Calculated properties

compound	space group	functional	formation enthalpy [eV per atom]
LaNbO4	No. 115	PBEsol	-2.94
Mn2AlGa2	No. 65	PBE	-0.06